Simulation summary

When orthorhombic KBaNbS4 (Pnma) is calculated with r2SCAN + SOC, the valence spin splitting is 0.00 meV, the valence spin splitting coefficient α is 0.00 eV Å, the conduction spin splitting is 0.00 meV and the conduction spin splitting coefficient α is 0.00 eV Å. When tetragonal Sc5Pt4Cu (P4/mmm) is calculated with r2SCAN, the nearest neighbours (Sc–Cu) is 2.82 Å and the nearest neighbours (Sc–Pt) is 2.83 Å.